compound	symmetry	method	result	measured
rhodium thallium lead sulfide Rh3TlPbS2	R-3m, no. 166	r2SCAN	theoretical band gap Eg 0.00 eV	-
cesium gold selenide CsAu3Se2	P-3m1, no. 164	PBEsol	E_form -0.40 eV atom⁻¹	-
potassium titanium manganese hydride KTiMnH7	C2/m, no. 12	PBE	mean atomic volume 9.1 Å³/atom	-
Ba2Ag3O4Br2	I4/mmm, no. 139	rev-vdW-DF2	maximum on-site magnetic moment 0.31 μB; saturation magnetic polarisation Js 0.00 T; absolute value of the spin polarization at EF 0.0 %; min(E_non-FM) − EFM -32 meV per magnetic atom	-
gadolinium bismuth iodide GdBiI6	P-31c, no. 163	r2SCAN+rVV10	theoretical band gap Eg 2.55 eV	-
CdMn2O4	I41/a	PBE	mass per unit volume 5.58 g/cm³; E_compound − E_competing phases 11 meV per atom; atomisation energy per atom 4.50 eV atom⁻¹	CdMn2O4 (I41/amd): density 5520 kg/m³
rubidium yttrium tungsten oxide RbYW2O8	P4/nnc, no. 126	HSE06	theoretical minimum direct band gap 6.14 eV; mass per unit volume 5.98 g/cm³; E_compound − E_competing phases 19 meV per atom	-
lithium barium antimonide LiBaSb	Pnma, no. 62	HSE06	theoretical band gap Eg 1.05 eV	-
CaAu4In intermetallic	Cmmm, no. 65	r2SCAN	mass per unit volume 12.25 g/cm³; E_compound − E_competing phases 62 meV per atom; atomisation energy per atom 3.49 eV atom⁻¹; N(EF) 0.45 per eV per atom	-
cesium sodium tin selenide CsNaSn2Se5	C2, no. 5	r2SCAN+rVV10	mass per unit volume 4.78 g/cm³; atomisation energy per atom 3.29 eV atom⁻¹	-
MgZnSi2P4	Pc, no. 7	r2SCAN	E_form -0.45 eV atom⁻¹	-
lead tungsten oxide PbWO4	Cmc21, no. 36	HSE06	magnetic moment per atom 0.00 μ_B/atom	-
barium aluminum silicide BaAl2Si2	I4/mmm, no. 139	PBE	magnetic moment per atom 0.00 μ_B/atom	-
SiI2Br	C2/m	r2SCAN+D4	mass per unit volume 3.74 g/cm³; E_compound − E_competing phases 6 meV per atom	-
yttrium magnesium iron oxide Y2MgFeO6	P21/c, no. 14	r2SCAN+U	mass per unit volume 5.29 g/cm³; E_compound − E_competing phases 28 meV per atom	-
potassium titanium arsenide K2TiAs2	Ibam, no. 72	PBE	magnetic moment per atom 0.00 μ_B/atom	-
potassium chromium selenide KCrSe	Cmcm, no. 63	HSE06	theoretical minimum direct band gap 2.47 eV	-
PbSb2Te4	R-3m, no. 166	HSE06	theoretical minimum direct band gap 0.41 eV	-
lithium hafnium iodide LiHfI4	P-1, no. 2	r2SCAN+rVV10	mass per unit volume 5.80 g/cm³; E_compound − E_competing phases 85 meV per atom; atomisation energy per atom 3.39 eV atom⁻¹	-
NH4FeO2	I-42d	r2SCAN	mass per unit volume 2.63 g/cm³; E_compound − E_competing phases 16 meV per atom; atomisation energy per atom 3.94 eV atom⁻¹	-
TaOCl2	Pmmn, no. 59	r2SCAN+rVV10	mean atomic volume 19.9 Å³/atom	-
Na3YCl6	R-3	PBE	magnetic moment per atom 0.00 μ_B/atom	-
Mo2MnB3	Cmcm	r2SCAN	mean atomic volume 9.8 Å³/atom	-
LiCdTl intermetallic	I4mm, no. 107	r2SCAN	E_form -0.13 eV atom⁻¹	-